Simulation summary

| compound | case | functional | remark | C 1s core-level binding energy (CLBE, from the surface's pre-adsorption vacuum level, aligned to one measured peak) [eV] |
|---|---|---|---|---|
| clean m-HfO$_2$($\bar{1}$11) | C atom (bonded to 3 H and N; C-N 1.46 Å) of intact adsorbed Hf(NMe2)4, areal coverage of 0.76 per square nanometer | r²SCAN ΔSCF on r²SCAN+rVV10 geometries | its lab check passed, but had no case like this | 290.84 |